Calculated properties

compound & system & theory & remark & result \\
\hline
nitrogen-doped 3C-SiC (F-43m) with [N_Si] = 4.5×10²⁰ cm⁻³ (0.926% of that sublattice) & periodic dopant array, charge state q = 0, cell fixed to the undoped r2SCAN lattice, local symmetry 3m, no SOC & LAK on r²SCAN geometries & not checked against measurements & calculated VBM-referenced mean energy of the in-gap impurity band (IB) for majority spin 1.11 eV; calculated E$_{min}$ − E$_{VBM}$ for the majority-spin impurity band in the gap 1.06 eV; calculated height of the majority-spin in-gap dopant band top above the VB edge 1.12 eV; fractional occupancy f of the majority-spin impurity band within the gap 100 %; N character of the majority-spin in-gap impurity band 36 %; contribution of the atoms neighboring N to the majority-spin in-gap impurity band 33 % \\
crystalline silicon (Fd-3m) with 3.9×10²⁰ cm⁻³ of nitrogen impurities occupying 0.781% of the lattice sites & periodic dopant array, charge state q = 0, cell fixed to the undoped r2SCAN lattice, local symmetry 3m, no SOC & LAK on r²SCAN geometries & not checked against measurements; another form is close in energy, and other methods may prefer it & calculated VBM-referenced mean energy of the in-gap impurity band (IB) for majority spin 0.06 eV; calculated E$_{min}$ − E$_{VBM}$ for the majority-spin impurity band in the gap 0.02 eV; calculated height of the majority-spin in-gap dopant band top above the VB edge 0.10 eV; fractional occupancy f of the majority-spin impurity band within the gap 100 %; N character of the majority-spin in-gap impurity band 11 %; contribution of the atoms neighboring N to the majority-spin in-gap impurity band 35 % \\
Si (Fd-3m) with N on 1.56% of the Si sites (7.7×10²⁰ cm⁻³) & periodic array of neutral dopants, at the undoped r2SCAN lattice, site symmetry 3m, no spin-orbit coupling & LAK on r²SCAN geometries & not checked against measurements; another form is close in energy, and other methods may prefer it & calculated VBM-referenced mean energy of the in-gap impurity band (IB) for majority spin 0.09 eV; calculated E$_{min}$ − E$_{VBM}$ for the majority-spin impurity band in the gap -0.03 eV; calculated height of the majority-spin in-gap dopant band top above the VB edge 0.16 eV; fractional occupancy f of the majority-spin impurity band within the gap 100 %; N character of the majority-spin in-gap impurity band 12 %; contribution of the atoms neighboring N to the majority-spin in-gap impurity band 37 % \\
4H-SiC (P63mc) with Ga on 1.56% of the C sites (7.6×10²⁰ cm⁻³) & periodic array of neutral dopants, site beside 4 Si (hexagonal), at the undoped r2SCAN lattice, site symmetry 3m, no spin-orbit coupling & HSE06 on r²SCAN geometries & not checked against measurements; another form is close in energy, and other methods may prefer it & calculated VBM-referenced mean energy of the in-gap impurity band (IB) for majority spin 0.83 eV; calculated E$_{min}$ − E$_{VBM}$ for the majority-spin impurity band in the gap 0.57 eV; calculated height of the majority-spin in-gap dopant band top above the VB edge 1.09 eV; fractional occupancy f of the majority-spin impurity band within the gap 100 %; Ga character of the majority-spin in-gap impurity band 30 %; contribution of the atoms neighboring Ga to the majority-spin in-gap impurity band 24 % \\